## half-Heusler HfPtGe [F-43m], at 15 GPa
ωB97X results
theoretical minimum direct band gap: 7.197 eV